First-principles data

| Crystal | Space group | Method | Result |
|---|---|---|---|
| WSc2MgTe6 | P1 | r²SCAN+rVV10 | energy above competing phases 41 meV/atom; cohesive energy 4.29 eV/atom; states at Fermi level 0.08 per eV per atom |
| In2Hf2Se12P2 | P-1 | r²SCAN+rVV10 | energy above competing phases 45 meV/atom; cohesive energy 3.95 eV/atom |